Within HSE06, YScIr (P31m) is found to have a density of electronic states g(E) within roughly 0.4 eV on either side of the Fermi level of 0.853 states/eV per atom.

Neutral Sr on the Ba site (Sr(Ba)) in ordered Ba0.75Sr0.25Au (Im-3m) (supercell size: 32 atoms) was studied in OFR2, where its density of electronic states g(E) within roughly 0.4 eV on either side of the Fermi level equals 0.744 states/eV per atom.

Within rMS-RPBEl, As8Te3 (C2/m) (remark: doubtful: the average over energy may be far from the value at the Fermi level itself, and can even change the other way) is found to have a density of electronic states g(E) within roughly 0.4 eV on either side of the Fermi level of 0.206 states/eV per atom.

Mg2La3Ga9 (C2/m) was studied in HISS, where its density of electronic states g(E) within roughly 0.4 eV on either side of the Fermi level equals 0.285 states/eV per atom.

Ta2MnIn (P4/mmm) was studied in GAM, where its density of electronic states g(E) within roughly 0.4 eV on either side of the Fermi level equals 0.802 states/eV per atom.

Within PBEsol, Mn substituting for Fe (next to 12 Fe and 2 Si) in Fe2Si (P4/mmm) (1 in 16) is found to have a density of electronic states g(E) within roughly 0.4 eV on either side of the Fermi level of 0.706 states/eV per atom, a spin polarization near the Fermi level of 38.29 %, a M_tot per cell of 15.82 μ_B and a max. atomic spin moment m_s of 2.697 μ_B.

MgPd6Ag5 (C2/m) was studied in rev-vdW-DF2, where its density of electronic states g(E) within roughly 0.4 eV on either side of the Fermi level equals 0.499 states/eV per atom.

A neutral vacant Zr site (Va(Zr)) (site 2 of 2) in Zr4NbN5 (R-3m) (supercell size: 30 atoms) was studied in r²SCAN, where its density of electronic states g(E) within roughly 0.4 eV on either side of the Fermi level equals 0.310 states/eV per atom.

Within HSE06, Ba3Ti2O6 (I4/mmm) is found to have a density of electronic states g(E) within roughly 0.4 eV on either side of the Fermi level of 0.210 states/eV per atom.

Within PBEsol, a neutral vacant Pb site (Va(Pb)) in Zr5Pb3O (P63/mcm) (supercell size: 36 atoms) is found to have a density of electronic states g(E) within roughly 0.4 eV on either side of the Fermi level of 0.629 states/eV per atom.

Within r²SCAN, Ca2Rh4InSb3 (C222) is found to have a density of electronic states g(E) within roughly 0.4 eV on either side of the Fermi level of 0.555 states/eV per atom.

PtPdNi4 (F-43m) was studied in HSE06 (remark: doubtful: the run may have ended in a false, metastable or unconverged electronic or spin state), where its density of electronic states g(E) within roughly 0.4 eV on either side of the Fermi level equals 0.458 states/eV per atom, its spin polarization near the Fermi level equals -59.27 % and its max. atomic spin moment m_s equals 0.873 μ_B.

A Sr-for-Ba substitution (Sr(Ba)) in BaPt4In (F-43m) (sublattice concentration 1/4) was studied in HSE06, where its density of electronic states g(E) within roughly 0.4 eV on either side of the Fermi level equals 0.279 states/eV per atom.

Within PBEsol, the neutral Y self-interstitial (Y(i)) in LaY2In6 (P6/mmm) (supercell size: 27 atoms) is found to have a density of electronic states g(E) within roughly 0.4 eV on either side of the Fermi level of 0.550 states/eV per atom.

A Sb-for-Pt substitution (Sb(Pt)) (site 1 of 2) in Ni3Ti-type TiPt3 (sublattice concentration 1/24) was studied in PBEsol, where its density of electronic states g(E) within roughly 0.4 eV on either side of the Fermi level equals 0.647 states/eV per atom.

Co2Ni2InSnSb2 (Pmm2) was studied in vdW-DF-cx, where its density of electronic states g(E) within roughly 0.4 eV on either side of the Fermi level equals 0.808 states/eV per atom.

Within GAM, Mo6IrCu (Pm-3) is found to have a density of electronic states g(E) within roughly 0.4 eV on either side of the Fermi level of 1.046 states/eV per atom.

An Al-for-In substitution (Al(In)) in Sr2Au4InSn3 (P-4m2) (sublattice concentration 1/4) was studied in r2SCAN+SOC, where its density of electronic states g(E) within roughly 0.4 eV on either side of the Fermi level equals 0.374 states/eV per atom.

Within r2SCAN+SOC, a Zn-for-Pt substitution (Zn(Pt)) in TiCoPtCu (Pmmm) (sublattice concentration 1/8) is found to have a density of electronic states g(E) within roughly 0.4 eV on either side of the Fermi level of 0.579 states/eV per atom.

A neutral B interstitial (B(i)) in Zr2TaNbN4 (P3m1) (supercell size: 32 atoms) was studied in r2SCAN-L, where its density of electronic states g(E) within roughly 0.4 eV on either side of the Fermi level equals 0.309 states/eV per atom.

Within r2SCAN+SOC, ordered Sn0.125Ge0.75Si0.125 (Cm) is found to have a density of electronic states g(E) within roughly 0.4 eV on either side of the Fermi level of 0.044 states/eV per atom.

Within optB88-vdW, a neutral vacant Al site (Va(Al)) in LaAu4ZnAl2 (R-3m) (supercell size: 32 atoms) is found to have a density of electronic states g(E) within roughly 0.4 eV on either side of the Fermi level of 0.396 states/eV per atom.

NbRuIr2 (P4/mmm) was studied in SOGGA, where its density of electronic states g(E) within roughly 0.4 eV on either side of the Fermi level equals 0.697 states/eV per atom.

A Hf-for-Ti substitution (Hf(Ti)) (site 2 of 4) in Ti5NbC3 (C2/m) (sublattice concentration 1/20) was studied in r2SCAN+SOC, where its density of electronic states g(E) within roughly 0.4 eV on either side of the Fermi level equals 0.560 states/eV per atom.